polar orthorhombic (space group No. 29) ZrO₂ co-substituted with Y (6.25% of cation sites) and Ti (3.12% of cation sites) plus compensating O-site vacancies (1.56% of O sites), fully relaxed, single Zr₂₉Y₂TiO₆₃ SQS by HSE -> ε_r^S (static, mean) 28.1, ε_aa(0) at fixed strain, a being the long axis 21.2, static dielectric tensor component ε_22 at constant strain 27.8, ε_33^S (static, polar axis c) 35.3
perovskite SrTiO3 with 2 Sc for Ti and 1 O vacancy in 4 formula units, lowest arrangement found, stress-free, space group Cm, pseudocubic axes a ≤ b ≤ c, single domain at 0 K and fixed strain by DFT-LDA (remark: the same calculation in r2SCAN+rVV10 missed its lab check; the cell is polar, so this may be a frozen ferroelectric's response; omits the quantum motion that keeps real SrTiO3 non-polar) -> average total (electronic + ionic) dielectric constant 30.2, ε_s along a 28.5, b-axis static dielectric constant 31.5, static permittivity parallel to the c axis 30.7
monoclinic (P21/c) ZrO2 with La on 6.25% of the cation sites, Y on 6.25% of the cation sites and compensating vacancies on 3.12% of the O sites, stress-free, one quasi-random Zr28La2Y2O62 cell by GGA-PBEsol -> ε_r^S (static, mean) 21.2, lowest principal static dielectric constant at constant strain 18.3, intermediate principal value of the clamped static dielectric tensor 21.7, largest principal static dielectric constant at fixed strain 23.6
vacancy-compensated Sr-doped Hf₀.₅Zr₀.₅O₂ (monoclinic, P21/c) with 6.25% Sr on cation sites and 3.12% vacancies on O sites, polar-phase (001) in-plane lattice, ε_∥ = 0%, this phase in its lowest-energy epitaxial orientation, single quasirandom Hf₁₅Zr₁₅Sr₂O₆₂ supercell by r²SCAN (remark: not checked against measurements) -> ε_r^S (static, mean) 19.1, static permittivity normal to the film at fixed strain, with its long axis along the film's normal and its twofold axis in the film's plane 16.4, average ion-clamped dielectric constant ε_∞ 4.61, lowest principal static dielectric constant at constant strain 16.0, intermediate principal value of the clamped static dielectric tensor 20.4, largest principal static dielectric constant at fixed strain 20.7
polar orthorhombic (Pca21) Hf0.5Zr0.5O2 with In on 6.25% of the cation sites and Ta on 6.25% of the cation sites, stress-free, one quasi-random Hf14Zr14In2Ta2O64 cell by r²SCAN -> ε_r^S (static, mean) 23.9, ε_aa(0) at fixed strain, a being the long axis 20.7, static dielectric tensor component ε_22 at constant strain 26.2, ε_33^S (static, polar axis c) 24.9
rocksalt MgO with 4 Mg replaced by Be in a supercell of 16 formula units, one quasi-random cell, (001) film clamped to the lattice of TiN, space group P1, pseudocubic axes a ≤ b, single domain at 0 K and fixed strain by r2SCAN+rVV10 with PBEsol's Born charges and ε∞ (remark: this method missed its lab check; r2SCAN+rVV10 misses the rise in permittivity seen in real (Be,Mg)O films) -> average total (electronic + ionic) dielectric constant 10.0, through-thickness static relative permittivity 8.90, ε_s along a 10.3, b-axis static dielectric constant 10.7, static permittivity parallel to the c axis 8.93
rutile cell of 8 TiO₂ formula units with substitution of 1 Ca for Ti and 2 F for O, lowest-energy arrangement identified, unstressed, P1, a ≤ b in the ideal rutile setting, single-domain constant-strain response at 0 K by r2SCAN+rVV10 with PBEsol's Born charges and ε∞ (remark: this method missed its lab check; undoped rutile TiO2 comes out much too soft) -> average total (electronic + ionic) dielectric constant 68.7, ε_s along a 69.5, b-axis static dielectric constant 66.5, static permittivity parallel to the c axis 70.2
Hf₀.₅Zr₀.₅O₂:Ge (9.38 cat%) in the monoclinic P21/c phase, fully relaxed, single Zr₁₅Hf₁₄Ge₃O₆₄ SQS by r2SCAN+rVV10 -> ε_r^S (static, mean) 18.8, lowest principal static dielectric constant at constant strain 15.9, intermediate principal value of the clamped static dielectric tensor 19.2, largest principal static dielectric constant at fixed strain 21.3
HfO₂:Ti (12.5 cat%) in the monoclinic P21/c phase, polar-phase (001) in-plane lattice, ε_∥ = +2%, this phase in its lowest-energy epitaxial orientation, single quasirandom Hf₂₈Ti₄O₆₄ supercell by DFT-LDA (remark: not checked against measurements) -> ε_r^S (static, mean) 19.3, clamped out-of-plane static permittivity, with the long and twofold axes both in the film plane 22.7, average ion-clamped dielectric constant ε_∞ 5.25, lowest principal static dielectric constant at constant strain 15.6, intermediate principal value of the clamped static dielectric tensor 19.7, largest principal static dielectric constant at fixed strain 22.7
rutile TiO₂ with 1 Ti replaced by Lu and 1 by Ta in a supercell of 8 formula units, lowest-energy ordering found, stress-free Cm structure, ideal rutile setting with a ≤ b, clamped single-domain response at 0 K by GGA-PBEsol (remark: the same calculation in r2SCAN+rVV10 missed its lab check; a very soft mode makes the permittivity uncertain along one axis; functionals disagree over twofold along one direction; the cell is polar, so this may be a frozen ferroelectric's response; its symmetry isn't settled; undoped rutile TiO2 comes out much too soft) -> average total (electronic + ionic) dielectric constant 780, ε_s along a 1110, b-axis static dielectric constant 1110, static permittivity parallel to the c axis 119
monoclinic (P21/c) ZrO2 with Al on 6.25% of the cation sites and compensating vacancies on 1.56% of the O sites, with the dopants filling adjacent cation planes in turn, normal to the polar phase's b axis, stress-free, Zr30Al2O63 cell by DFT-LDA -> ε_r^S (static, mean) 19.2, lowest principal static dielectric constant at constant strain 16.8, intermediate principal value of the clamped static dielectric tensor 19.7, largest principal static dielectric constant at fixed strain 21.2
polar orthorhombic (Pca21) Hf0.5Zr0.5O2 with Al on 6.25% of the cation sites and compensating vacancies on 1.56% of the O sites, (111) film at 0% biaxial strain, one quasi-random Hf15Zr15Al2O63 cell by r²SCAN (remark: not checked against measurements) -> ε_r^S (static, mean) 25.8, κ along the surface normal of the film (static, fixed strain) 26.6, average ion-clamped dielectric constant ε_∞ 4.76, ε_aa(0) at fixed strain, a being the long axis 20.4, static dielectric tensor component ε_22 at constant strain 26.8, ε_33^S (static, polar axis c) 30.1
8-formula-unit SrZrO₃ perovskite supercell with 4 Ba substituted for Sr, one quasi-random cell, stress-free, space group Pmm2, pseudocubic axes a ≤ b ≤ c, single domain at 0 K and fixed strain by GGA-PBEsol (remark: the same calculation in r2SCAN+rVV10 missed its lab check; a very soft mode makes the permittivity uncertain along one axis) -> average total (electronic + ionic) dielectric constant 57.3, ε_s along a 71.8, b-axis static dielectric constant 51.9, static permittivity parallel to the c axis 48.1
polar orthorhombic (space group No. 29) ZrO₂ co-substituted with Y (6.25% of cation sites) and Ce (3.12% of cation sites) plus compensating O-site vacancies (1.56% of O sites), fully relaxed, single Zr₂₉Y₂CeO₆₃ SQS by DFT-LDA -> ε_r^S (static, mean) 26.1, ε_aa(0) at fixed strain, a being the long axis 21.9, static dielectric tensor component ε_22 at constant strain 27.0, ε_33^S (static, polar axis c) 29.3
vacancy-compensated Ca-doped ZrO₂ (monoclinic, P21/c) with 3.12% Ca on cation sites and 1.56% vacancies on O sites, fully relaxed, single Zr₃₁CaO₆₃ SQS by GGA-PBEsol -> ε_r^S (static, mean) 20.4, lowest principal static dielectric constant at constant strain 16.9, intermediate principal value of the clamped static dielectric tensor 21.4, largest principal static dielectric constant at fixed strain 22.9
tetragonal (P42/nmc) Hf0.5Zr0.5O2 with Ta on 3.12% of the cation sites and N on 1.56% of the anion sites, stress-free, one quasi-random Zr16Hf15TaO63N cell by DFT-LDA (remark: the same calculation in r2SCAN+rVV10 missed its lab check; functionals disagree widely) -> ε_r^S (static, mean) 47.6, lowest principal static dielectric constant at constant strain 19.8, intermediate principal value of the clamped static dielectric tensor 59.6, largest principal static dielectric constant at fixed strain 63.3
Hf₀.₅Zr₀.₅O₂ in the tetragonal P42/nmc structure with La replacing 6.25% of the cations, charge-balanced by vacancies on 1.56% of the O sites, polar-phase (111) in-plane lattice, ε_∥ = -1%, this phase in its lowest-energy epitaxial orientation, single quasirandom Hf₁₅Zr₁₅La₂O₆₃ supercell by DFT-LDA (remark: the same calculation in r2SCAN+rVV10 missed its lab check; the tetragonal cell is distorted, and is tetragonal only on average) -> ε_r^S (static, mean) 36.6, zero-frequency out-of-plane permittivity, strain-clamped, with the fourfold axis roughly 55° from the film normal 42.9, lowest principal static dielectric constant at constant strain 24.6, intermediate principal value of the clamped static dielectric tensor 36.6, largest principal static dielectric constant at fixed strain 48.5
vacancy-compensated Ba-doped Hf₀.₅Zr₀.₅O₂ (monoclinic, P21/c) with 3.12% Ba on cation sites and 1.56% vacancies on O sites, fully relaxed, single Zr₁₆Hf₁₅BaO₆₃ SQS by r²SCAN -> ε_r^S (static, mean) 19.3, lowest principal static dielectric constant at constant strain 16.0, intermediate principal value of the clamped static dielectric tensor 20.6, largest principal static dielectric constant at fixed strain 21.3
vacancy-compensated Y-doped HfO₂ (monoclinic, P21/c) with 6.25% Y on cation sites and 1.56% vacancies on O sites, polar-phase (001) in-plane lattice, ε_∥ = -3%, this phase in its lowest-energy epitaxial orientation, single quasirandom Hf₃₀Y₂O₆₃ supercell by DFT-LDA (remark: not checked against measurements) -> ε_r^S (static, mean) 16.4, static permittivity normal to the film at fixed strain, with its long axis along the film's normal and its twofold axis in the film's plane 14.3, average ion-clamped dielectric constant ε_∞ 4.98, lowest principal static dielectric constant at constant strain 14.1, intermediate principal value of the clamped static dielectric tensor 17.0, largest principal static dielectric constant at fixed strain 18.1
Hf₀.₅Zr₀.₅O₂ in the tetragonal P42/nmc structure with Al replacing 12.5% of the cations, charge-balanced by vacancies on 3.12% of the O sites, polar-phase (111) in-plane lattice, ε_∥ = 0%, this phase in its lowest-energy epitaxial orientation, single quasirandom Hf₁₄Zr₁₄Al₄O₆₂ supercell by GGA-PBEsol (remark: the same calculation in r2SCAN+rVV10 missed its lab check; the tetragonal cell is distorted, and is tetragonal only on average) -> ε_r^S (static, mean) 27.0, zero-frequency out-of-plane permittivity, strain-clamped, with the fourfold axis roughly 55° from the film normal 24.0, lowest principal static dielectric constant at constant strain 21.8, intermediate principal value of the clamped static dielectric tensor 27.6, largest principal static dielectric constant at fixed strain 31.5
monoclinic ZrO₂ (P21/c) with uncompensated O vacancies on 1.56% of O sites, no applied stress or strain, modeled with a Zr₃₂O₆₃ cell by GGA-PBEsol (remark: not checked against measurements) -> ε_r^S (static, mean) 20.7, average ion-clamped dielectric constant ε_∞ 5.53, lowest principal static dielectric constant at constant strain 16.8, intermediate principal value of the clamped static dielectric tensor 21.6, largest principal static dielectric constant at fixed strain 23.7
(Al, V)-codoped t-HfO₂ (P42/nmc) with dopants on 3.12% and 3.12% of cation sites, respectively, fully relaxed, single Hf₃₀AlVO₆₄ SQS by HSE (remark: the same calculation in r2SCAN+rVV10 missed its lab check; the tetragonal cell is distorted, and is tetragonal only on average) -> ε_r^S (static, mean) 40.3, lowest principal static dielectric constant at constant strain 19.8, intermediate principal value of the clamped static dielectric tensor 47.7, largest principal static dielectric constant at fixed strain 53.4
rocksalt MgO with 4 Mg replaced by Be in a supercell of 16 formula units, one quasi-random cell, (111) film at -2% biaxial strain, space group P1, pseudocubic axes a ≤ b ≤ c, single domain at 0 K and fixed strain by DFT-LDA (remark: the same calculation in r2SCAN+rVV10 missed its lab check; for one orientation of the dopants; r2SCAN+rVV10 misses the rise in permittivity seen in real (Be,Mg)O films) -> average total (electronic + ionic) dielectric constant 9.84, through-thickness static relative permittivity 10.4, ε_s along a 10.0, b-axis static dielectric constant 9.45, static permittivity parallel to the c axis 10.1
Hf₀.₅Zr₀.₅O₂ in the tetragonal P42/nmc structure with Mg replacing 3.12% of the cations, charge-balanced by vacancies on 1.56% of the O sites, polar-phase (111) in-plane lattice, ε_∥ = -1%, this phase in its lowest-energy epitaxial orientation, single quasirandom Zr₁₆Hf₁₅MgO₆₃ supercell by r²SCAN (remark: the same calculation in r2SCAN+rVV10 missed its lab check; the tetragonal cell is distorted, and is tetragonal only on average) -> ε_r^S (static, mean) 35.9, zero-frequency out-of-plane permittivity, strain-clamped, with the fourfold axis roughly 55° from the film normal 36.8, lowest principal static dielectric constant at constant strain 20.2, intermediate principal value of the clamped static dielectric tensor 42.1, largest principal static dielectric constant at fixed strain 45.4
anatase-type TiO₂ with Ti-site co-doping by 1 In and 1 Ta per 8 formula units, most stable of the configurations tested, unstressed P4̄2m structure, axes as in ideal anatase with a ≤ b, single-domain constant-strain values at 0 K by DFT-LDA (remark: the same calculation in r2SCAN+rVV10 missed its lab check; functionals disagree over twofold along one direction; functionals disagree on whether it's polar; its symmetry isn't settled) -> average total (electronic + ionic) dielectric constant 64.1, ε_s along a 86.1, b-axis static dielectric constant 86.1, static permittivity parallel to the c axis 20.2
polar orthorhombic (Pca21) HfO2 with Ba on 3.12% of the cation sites and compensating vacancies on 1.56% of the O sites, (001) film at -1% biaxial strain, one quasi-random Hf31BaO63 cell by r2SCAN+rVV10 (remark: not checked against measurements) -> ε_r^S (static, mean) 20.4, κ along the surface normal of the film (static, fixed strain) 21.7, average ion-clamped dielectric constant ε_∞ 4.72, ε_aa(0) at fixed strain, a being the long axis 18.4, static dielectric tensor component ε_22 at constant strain 21.1, ε_33^S (static, polar axis c) 21.7
Hf₀.₅Zr₀.₅O₂:La,Gd (P21/c monoclinic), La on 3.12% and Gd on 3.12% of cation sites, compensating vacancies on 1.56% of O sites, fully relaxed, single Hf₁₅Zr₁₅LaGdO₆₃ SQS by r2SCAN+rVV10 -> ε_r^S (static, mean) 18.9, lowest principal static dielectric constant at constant strain 15.8, intermediate principal value of the clamped static dielectric tensor 20.0, largest principal static dielectric constant at fixed strain 21.0
tetragonal (P42/nmc) ZrO2 with Gd on 6.25% of the cation sites and compensating vacancies on 1.56% of the O sites, clamped to the polar phase's (111) plane at 0% biaxial strain, in its own lowest orientation, one quasi-random Zr30Gd2O63 cell by r²SCAN (remark: the same calculation in r2SCAN+rVV10 missed its lab check) -> ε_r^S (static, mean) 46.0, zero-frequency out-of-plane permittivity, strain-clamped, with the fourfold axis roughly 55° from the film normal 43.2, lowest principal static dielectric constant at constant strain 20.7, intermediate principal value of the clamped static dielectric tensor 56.1, largest principal static dielectric constant at fixed strain 61.2
Pca2₁ HfO₂ with 25% Sn on the cation sites, fully relaxed, single Hf₂₄Sn₈O₆₄ SQS by DFT-LDA -> ε_r^S (static, mean) 21.1, ε_aa(0) at fixed strain, a being the long axis 18.2, static dielectric tensor component ε_22 at constant strain 22.4, ε_33^S (static, polar axis c) 22.6
tetragonal (P42/nmc) ZrO2 with Gd on 6.25% of the cation sites and F on 3.12% of the anion sites, stress-free, one quasi-random Zr30Gd2O62F2 cell by DFT-LDA (remark: the same calculation in r2SCAN+rVV10 missed its lab check) -> ε_r^S (static, mean) 37.5, lowest principal static dielectric constant at constant strain 21.7, intermediate principal value of the clamped static dielectric tensor 44.3, largest principal static dielectric constant at fixed strain 46.5
Sc-doped rutile TiO₂ with 2 Sc replacing Ti and 1 O vacancy per 8 formula units, lowest-energy configuration found, (110) film coherently strained to SnO₂, space group Cm, ideal rutile axes with a ≤ b, single domain at 0 K and constant strain by r2SCAN+rVV10 with PBEsol's Born charges and ε∞ (remark: this method missed its lab check; for one orientation of the dopants; the cell is polar, so this may be a frozen ferroelectric's response; undoped rutile TiO2 comes out much too soft) -> average total (electronic + ionic) dielectric constant 59.7, through-thickness static relative permittivity 28.7, ε_s along a 52.9, b-axis static dielectric constant 55.4, static permittivity parallel to the c axis 70.8
(Ba, Ta) co-doped monoclinic Hf₀.₅Zr₀.₅O₂ (P21/c) with 6.25% Ba and 12.5% Ta on the cation sites, fully relaxed, single Hf₁₃Zr₁₃Ta₄Ba₂O₆₄ SQS by r2SCAN+rVV10 (remark: the monoclinic phase is strongly distorted) -> ε_r^S (static, mean) 21.3, lowest principal static dielectric constant at constant strain 16.8, intermediate principal value of the clamped static dielectric tensor 22.2, largest principal static dielectric constant at fixed strain 24.7